When MnFe3CoPd2Ni in C2/m is calculated with MACE-MPA-0 (machine-learned potential), the shear modulus (Hill average) is 67.59 GPa, the Young's modulus (Hill average) is 176.6 GPa, the highest zone-centre vibration of the computed cell is 255.7 cm⁻¹, the Poisson's ratio (Hill average) is 0.306, the longitudinal speed of sound in a polycrystal is 5.224 km/s and the transverse speed of sound in a polycrystal is 2.759 km/s.
When MgCu3S2Te2 in C2 is calculated with SevenNet-0 (machine-learned potential), the shear modulus (Hill average) is 13.18 GPa, the Young's modulus (Hill average) is 36.52 GPa, the highest zone-centre vibration of the computed cell is 328.5 cm⁻¹, the Poisson's ratio (Hill average) is 0.386, the longitudinal speed of sound in a polycrystal is 3.771 km/s and the transverse speed of sound in a polycrystal is 1.625 km/s.
When CaLa2Cu3 in P4/mmm is calculated with PET-OMat-S (machine-learned potential), the shear modulus (Hill average) is 18.79 GPa, the Young's modulus (Hill average) is 49.41 GPa, the elastic constant C11 is 61.59 GPa, the elastic constant C12 is 34.87 GPa, the elastic constant C13 is 33.89 GPa and the elastic constant C33 is 73.28 GPa.
When CsKPdH4 in I-4m2 is calculated with DFT (PBEsol), the shear modulus (Hill average) is 5.16 GPa, the Young's modulus (Hill average) is 13.75 GPa, the elastic constant C11 is 17.34 GPa, the elastic constant C12 is 11.27 GPa and the elastic constant C13 is 9.96 GPa.
When GaPOS3 in P1 is calculated with DFT (PBEsol), the shear modulus (Hill average) is 18.40 GPa, the Young's modulus (Hill average) is 44.51 GPa and the Poisson's ratio (Hill average) is 0.210.
When Y2SnS in I41/amd is calculated with PET-OMAD-S (machine-learned potential), the shear modulus (Hill average) is 32.41 GPa, the Young's modulus (Hill average) is 83.99 GPa, the elastic constant C11 is 163.6 GPa, the elastic constant C12 is 19.68 GPa, the elastic constant C13 is 15.52 GPa and the elastic constant C33 is 189.0 GPa.
When YIn3Ir4O14 in R-3m is calculated with SevenNet-l3i5 (machine-learned potential), the shear modulus (Hill average) is 79.14 GPa, the Young's modulus (Hill average) is 207.9 GPa, the highest zone-centre vibration of the computed cell is 681.3 cm⁻¹, the energy of mixing from Y2Ir2O7 and In2Ir2O7 in the Fd-3m structure is 3.372 meV/atom, the Poisson's ratio (Hill average) is 0.314 and the longitudinal speed of sound in a polycrystal is 5.673 km/s.
When TiMo3N4 in P3m1 is calculated with SevenNet-l3i5 (machine-learned potential), the shear modulus (Hill average) is 95.70 GPa, the Young's modulus (Hill average) is 258.8 GPa, the elastic constant C11 is 415.9 GPa, the elastic constant C12 is 226.6 GPa, the elastic constant C13 is 187.0 GPa and the elastic constant C33 is 609.6 GPa.
We ran MACE-MPA-0 (machine-learned potential) on Y3Zn2Al3 in Cmcm and found that its shear modulus (Hill average) is 40.39 GPa, its Young's modulus (Hill average) is 98.81 GPa, its Poisson's ratio (Hill average) is 0.223, its longitudinal speed of sound in a polycrystal is 5.009 km/s, its transverse speed of sound in a polycrystal is 2.990 km/s and its elastic Debye temperature is 351.7 K.
When Rb2PdCl3I in Amm2 is calculated with PET-OMat-S (machine-learned potential), the shear modulus (Hill average) is 5.42 GPa, the Young's modulus (Hill average) is 13.66 GPa, the Poisson's ratio (Hill average) is 0.261, the longitudinal speed of sound in a polycrystal is 2.262 km/s, the transverse speed of sound in a polycrystal is 1.287 km/s and the elastic Debye temperature is 127.8 K.
We ran PET-OMat-S (machine-learned potential) on Mg3CdHf4Bi4 in Amm2 and found that its shear modulus (Hill average) is 23.15 GPa, its Young's modulus (Hill average) is 61.55 GPa, its highest zone-centre vibration of the computed cell is 222.9 cm⁻¹, its energy of mixing from MgHfBi and CdHfBi in the I4/mmm structure is 1.036 meV/atom, its Poisson's ratio (Hill average) is 0.329 and its longitudinal speed of sound in a polycrystal is 3.079 km/s.
When Bi2SSe2 in C2/m is calculated with r2SCAN+D3(BJ), the shear modulus (Hill average) is 20.87 GPa, the Young's modulus (Hill average) is 51.98 GPa and the Poisson's ratio (Hill average) is 0.245.
We ran EAM (force field) on Fe2Pd7 in Fmmm and found that its shear modulus (Hill average) is 55.71 GPa, its Young's modulus (Hill average) is 152.6 GPa, its Poisson's ratio (Hill average) is 0.369, its longitudinal speed of sound in a polycrystal is 4.892 km/s, its transverse speed of sound in a polycrystal is 2.228 km/s and its elastic Debye temperature is 309.6 K.
When CoPd2 in I4/mmm is calculated with MEAM (force field), the shear modulus (Hill average) is 94.27 GPa, the Young's modulus (Hill average) is 251.8 GPa, the elastic constant C11 is 362.7 GPa, the elastic constant C12 is 190.6 GPa, the elastic constant C13 is 211.1 GPa and the elastic constant C33 is 346.5 GPa.
When CaIrRu in Imma is calculated with PET-OMat-S (machine-learned potential), the shear modulus (Hill average) is 41.93 GPa, the Young's modulus (Hill average) is 114.9 GPa, the Poisson's ratio (Hill average) is 0.370, the longitudinal speed of sound in a polycrystal is 4.461 km/s, the transverse speed of sound in a polycrystal is 2.025 km/s and the elastic Debye temperature is 259.1 K.
We ran PET-OMat-S (machine-learned potential) on Pd2AgCu3 in P4/mmm and found that its shear modulus (Hill average) is 35.15 GPa, its Young's modulus (Hill average) is 97.06 GPa, its elastic constant C11 is 143.4 GPa, its elastic constant C12 is 133.3 GPa, its elastic constant C13 is 128.2 GPa and its elastic constant C33 is 151.9 GPa.
When CuCd2GaS4 in I-42m is calculated with PET-OMat-S (machine-learned potential), the shear modulus (Hill average) is 24.03 GPa, the Young's modulus (Hill average) is 63.85 GPa, the elastic constant C11 is 79.99 GPa, the elastic constant C12 is 50.92 GPa, the elastic constant C13 is 52.63 GPa and the elastic constant C33 is 86.68 GPa.
When Cd2Hg2ZnTe5 in I-4m2 is calculated with Stillinger-Weber (force field), the shear modulus (Hill average) is 17.48 GPa, the Young's modulus (Hill average) is 46.37 GPa, the elastic constant C11 is 72.18 GPa, the elastic constant C12 is 27.48 GPa, the elastic constant C13 is 34.80 GPa and the elastic constant C33 is 61.86 GPa.
When Sb2H8IBr in P4mm is calculated with HSE06+D3 (remark: doubtful: the differences between the cells may be largely numerical noise or rounding), the shear modulus (Hill average) is 7.78 GPa and the Young's modulus (Hill average) is 20.27 GPa.
We ran r2SCAN meta-GGA on Mn3Al3Si2Ge in Fmm2 and found that its shear modulus (Hill average) is 144.3 GPa, its Young's modulus (Hill average) is 342.2 GPa, its energy of mixing from MnAlSi and MnAlGe in the I4mm structure is 8.312 meV/atom, its Poisson's ratio (Hill average) is 0.186, its longitudinal speed of sound in a polycrystal is 8.111 km/s and its transverse speed of sound in a polycrystal is 5.039 km/s.
When Cu2InSe2S in Cc is calculated with PET-OMat-S (machine-learned potential), the shear modulus (Hill average) is 18.51 GPa, the Young's modulus (Hill average) is 50.46 GPa, the Poisson's ratio (Hill average) is 0.363, the longitudinal speed of sound in a polycrystal is 4.020 km/s, the transverse speed of sound in a polycrystal is 1.864 km/s and the elastic Debye temperature is 221.6 K.
We ran PET-OMat-S (machine-learned potential) on CoPd2NiGe8 in C2 and found that its shear modulus (Hill average) is 33.53 GPa, its Young's modulus (Hill average) is 91.02 GPa, its highest zone-centre vibration of the computed cell is 239.8 cm⁻¹, its energy of mixing from Co3NiGe8 and Pd3NiGe8 in the C2 structure is 19.83 meV/atom, its Poisson's ratio (Hill average) is 0.357 and its longitudinal speed of sound in a polycrystal is 4.436 km/s.
When Sc3GeN in P4/mbm is calculated with PET-MAD-S 1.6 (machine-learned potential), the shear modulus (Hill average) is 62.10 GPa, the Young's modulus (Hill average) is 157.7 GPa, the elastic constant C11 is 205.5 GPa, the elastic constant C12 is 67.70 GPa, the elastic constant C13 is 77.03 GPa and the elastic constant C33 is 172.6 GPa.
We ran DFT (PBEsol) on Cd2AgInS4 in Cm and found that its shear modulus (Hill average) is 16.32 GPa, its Young's modulus (Hill average) is 44.85 GPa, its Poisson's ratio (Hill average) is 0.374, its longitudinal speed of sound in a polycrystal is 4.070 km/s, its transverse speed of sound in a polycrystal is 1.823 km/s and its elastic Debye temperature is 211.3 K.